First-principles data

* bare Mo(110) surface, MoO2Cl2 adsorbed on a full inhibitor layer of trichloro(propyl)silane (bound by Si(nPr)Cl3 → SiC3H7* + 3 Cl*; 2.0 per nm²), less one molecule per cell,, simulation cell cross-section 1.54 nm²: optB88-vdW//r2SCAN+rVV10 (remark: not checked against measurements; the inhibitors move aside, over an unknown barrier; the reference layer relaxed to a lower form) molecular adsorption energy (negative if bound) -3.63 eV